Calculated properties

- α-cristobalite SiO2(101) with 4.9 single silanols per nm², reaction O-Ta(NMe2)4* + O3 → O-Ta(NMe2)3(NMeCH2-OOOH)* (oxidant's insertion; following O-H* + Ta(NMe2)5 → O-Ta(NMe2)4* + HNMe2; the grafted Ta is bonded to one O of the surface), 1.63 nm² cell: r2SCAN+rVV10 (remark: not checked against measurements; a higher saddle may lie on the way; a spin crossing wasn't calculated; an electron probably moves on adsorption; one determinant describes ozone poorly; the surface has already gained unpaired spins) activation barrier (from the adsorbed state) 0.62 eV
- (110) surface of silicon with every outermost atom terminated by a single fluorine atom, etch step F2(g) → F (on the site's neighbour Si) + F (on the site's own Si), with the surface's Si-Si parted (the first reaction of F2 near the Si-Si back bond of (*Si)(*SiF)2SiF), 1.25 nm² supercell: r2SCAN+rVV10 (remark: this method missed its lab check on barriers; another bond may react more easily) activation barrier (from the adsorbed state) 0.14 eV, transition-state energy (relative to the separated reactants) -0.02 eV, reverse barrier 7.04 eV, overall barrier (largest rise from any state to a later one) 0.14 eV
- Ge(001)-(2×1)-Cl surface, reaction SiH2Cl2(g) + Cl* → H* + SiHCl3(g) (exchange with a surface group; the two bonds swap partners) at a surface Sn atom next to Ge, surface cell area 2.56 nm²: ωB97M-V//r2SCAN+rVV10 (remark: not checked against measurements) activation barrier (from the adsorbed state) 1.44 eV, transition-state energy (relative to the separated reactants) 1.11 eV, reverse barrier (from the adsorbed products) 1.68 eV, overall barrier (largest rise from any state to a later one, desorption included) 1.44 eV
- uncovered Co(0001) surface, reaction Cu(acac)2 → Cu(acac)* + acac* (dissociative adsorption), surface cell area 0.84 nm²: r2SCAN+rVV10 (remark: this method missed its lab check on barriers; a barrierless path may exist; a higher saddle may lie on the way; crowded by its periodic images; the saddle covers only a later part of the step) activation barrier (from the adsorbed state) 0.15 eV, transition-state energy (relative to the separated reactants) -2.30 eV, overall barrier (largest rise from any state to a later one) 0.15 eV
- amorphous SiOC (9 at.% C, no H, modeled as Si42C10O64), reaction Si-C + CH3OH → Si-OCH3 + H-C of one molecule with one Si-C bond, averaged over 3 representative bonds: r2SCAN on r2SCAN+rVV10 geometries (remark: barely checked against measurements; the glass is a bond-switching model; probably about 0.2 eV too low, to judge by coupled cluster on molecules; at some sites it includes the molecule's move from another atom, where it may react more easily) activation barrier (from the molecule's lowest state beside the bond) 3.49 eV
- bare MgO(100), reaction H2S → SH* + H* (dissociative adsorption), 1.41 nm² cell: r2SCAN+rVV10 (remark: this method missed its lab check on barriers; no saddle was found; the barrier from the intact adsorbed state is unknown) activation barrier (from the start of the path) 0.00 eV
- otherwise H-covered diamond(110), reaction BH2* → BH* + H* (decomposition of an adsorbed fragment; the group's H moves to a surface C atom that is bonded to its site) at two bonded surface atoms (C-BH2 and bare C), 1.07 nm² cell: HSE06-D3(BJ)//r2SCAN+rVV10 with a CCSD(T) cluster correction (remark: r2SCAN+rVV10 missed its lab check on barriers; other bonds change too; the surface rearranged as it relaxed) activation barrier 1.39 eV, reverse barrier 1.27 eV
- GaAs(110) surface terminated by one OH per top-layer Ga and one H per top-layer As, reaction O-H* + TiCl4 → O-TiCl3* + HCl (first ligand exchange), surface cell area 1.35 nm²: HSE06-D3(BJ)//r2SCAN+rVV10 (remark: r2SCAN+rVV10 missed its lab check on barriers; a lower path may exist) activation barrier (from the adsorbed state) 0.66 eV, transition-state energy (relative to the separated reactants) -0.66 eV, reverse barrier (from the adsorbed products) 0.54 eV, overall barrier (largest rise from any state to a later one, desorption included) 0.66 eV
- otherwise uncovered Si(001)-2×1 surface, one P atom buried just below the reacting site, reaction SiH2Cl* → SiH2* + Cl* (decomposition of an adsorbed fragment; the group's Cl moves to a surface Si atom that is three or more bonds from its site, and its Si atom bonds to a surface Si atom that is two bonds from its site) at the two atoms of one dimer (Si-SiH2Cl and Si-Cl), surface cell area 2.36 nm²: HSE06-D3(BJ)//r2SCAN+rVV10 (remark: r2SCAN+rVV10 missed its lab check on barriers; the reference surface relaxed to a lower form) activation barrier (from the start of the path) 0.23 eV, reverse barrier 1.06 eV
- amorphous Al3O3N, reaction Al-O + H2 → Al-H + H-O of one molecule with one Al-O bond, at one 1.79 Å bond picked as typical, with the attacked Al bonded to 2 O and 2 N, and the leaving O to 3 Al at angles of 119° and 139° to the bond: r2SCAN+rVV10 (remark: barely checked against measurements; a learned potential made the glass; other bonds change too; probably about 0.2 eV too low, to judge by coupled cluster on molecules; the search is unsure in glasses with a metal; includes the molecule's move from another atom, where it may react more easily; the attacked bond doesn't fully break) activation barrier (from the molecule's lowest state beside the bond) 1.63 eV
- hydroxyl-covered β-Ga2O3(010) surface bearing 5.8 terminal and 5.8 bridging OH groups nm⁻², reaction O-H* + Ga(tBu)3 → O-Ga(tBu)2* + isobutane (first ligand exchange), surface cell area 1.37 nm²: rev-vdW-DF2//r2SCAN+rVV10 (remark: r2SCAN+rVV10 missed its lab check on barriers; a lower path may exist) activation barrier (from the adsorbed state) 0.93 eV, transition-state energy (relative to the separated reactants) 0.02 eV, reverse barrier (from the adsorbed products) 2.27 eV, overall barrier (largest rise from any state to a later one, desorption included) 0.93 eV
- β-Si3N4(0001) with respective NH2 and NH surface densities of 6.0 and 6.0 nm⁻², reaction N-Ta(NtBu)(NEt2)2* + NH3 + NH3 → N-Ta(NtBu)(NH2)(NEt2)* + HNEt2 + NH3 (co-reactant's ligand exchange; following N-H* + Ta(NtBu)(NEt2)3 → N-Ta(NtBu)(NEt2)2* + HNEt2; the grafted Ta is bonded to one NH of the surface), 1.50 nm² surface cell: RPBE//r2SCAN+rVV10 (remark: r2SCAN+rVV10 missed its lab check on barriers) activation barrier (from the adsorbed state) 1.69 eV, transition-state energy (relative to the separated reactants) 1.53 eV, reverse barrier (from the adsorbed products) 0.78 eV